Computed values

When tetragonal NiCs2Br5 (space group I4mm) is calculated with r2SCAN+U+rVV10, the hole effective mass in the ab plane is 1.6 m₀ and the m_h* (∥ c) is 2.7 m₀.
When triclinic C10H12Br2CuN4O2 (space group P-1) is calculated with r2SCAN+rVV10, the hole effective mass at 9 degrees from the crystallographic a direction is 1.9 m₀ and the hole effective mass at 9° from the normal to the ac plane is 4.0 m₀.
When hexagonal LuEuSi4N7 (space group P63mc) is calculated with r2SCAN, the hole effective mass in the ab plane is 13 m₀ and the m_h* (∥ c) is 20 m₀.
We ran r2SCAN+U+rVV10 on Li2CeMnCl8 (space group P2/m) and found that its hole effective mass along the b axis is 3.3 m₀, its hole effective mass m_h* at 3° from the (100) normal is 9.2 m₀ and its hole effective mass at 3° from the c axis is 32 m₀.
We ran r2SCAN on monoclinic Sc(HPO4)(H2PO4)·H2O (space group P21/c) and found that its effective mass of holes in the a direction is 1.8 m₀ and its hole effective mass along the b axis is 2.5 m₀.
We ran r2SCAN+rVV10 on monoclinic OsTl3Cl7 (space group Cm) and found that its hole effective mass at 18 degrees from the crystallographic a direction is 1.6 m₀, its effective hole mass along a direction tilted 18° from the normal to the a–b plane is 2.9 m₀ and its hole effective mass along the b axis is 8.3 m₀.
We ran r2SCAN on Ba3LaZnWReO12 (space group R3m) and found that its hole effective mass in the ab plane is 3.3 m₀ and its m_h* (∥ c) is 39 m₀.
We ran r2SCAN on trigonal V2ZrPbO8 (space group P-3m1) and found that its hole effective mass in the ab plane is 2.1 m₀ and its m_h* (∥ c) is 1.6 m₀.